compound; space group; case; theory; remark; mean electron effective mass [electron masses]
zirconium chloronitride; R-3m; two-dimensional crystal, thickness of 2 layers; LDA; -; 0.58
TiHf2SiO8; Imm2; -; PBEsol; doubtful; 1.34